Q: What does r2SCAN ΔSCF on r2SCAN+rVV10 geometries give for an F atom (in C4F5; bonded to C; F-C 1.36 Å; one of 3 alike) of reacted hexafluorobutadiene (split into F (on Hf) and C4F5 (on O)) on hydroxylated monoclinic HfO2(-111), with 2.3 terminal OH, 2.3 bridging OH and 2.3 H2O per nm² (coverage 0.76 per nm²) (remark: not checked against measurements; other products may be lower)?
A: The core-level F 1s binding-energy shift (relative to F bonded to C in gaseous C4F6, a weighted mean over 6 such atoms) is -2.36 eV, the initial-state part of the F 1s shift (relative to F bonded to C in gaseous C4F6, a weighted mean over 6 such atoms) is -1.20 eV and the final-state (screening) part of the F 1s shift (relative to F bonded to C in gaseous C4F6, a weighted mean over 6 such atoms) is -1.16 eV.